Compound; Space group; Functional; Result
Lu6Mo2Fe9Al; P-3m1; DFT (r2SCAN); "maximum on-site magnetic moment 2.58 Bohr magnetons; magnetic polarization J 0.00 T; absolute spin polarisation at the Fermi level 0.00 %; ferromagnetic stabilization energy relative to the lowest competing magnetic order -107.2 meV per magnetic atom"
Pt2CrTiO6; Pm; r2SCAN+U; "maximum on-site magnetic moment 2.41 Bohr magnetons; magnetic polarization J 0.00 T; absolute spin polarisation at the Fermi level 38 %; ferromagnetic stabilization energy relative to the lowest competing magnetic order -28 meV per magnetic atom"
ordered CuTe0.2S0.8; P-3m1; HSE06+D3; "maximum on-site magnetic moment 0.09 Bohr magnetons; magnetic polarization J 0.00 T"
V4MoS4; I4/m; DFT (r2SCAN); "maximum on-site magnetic moment 1.18 Bohr magnetons; magnetic polarization J 0.00 T; absolute spin polarisation at the Fermi level 0.00 %; ferromagnetic stabilization energy relative to the lowest competing magnetic order -45.6 meV per magnetic atom"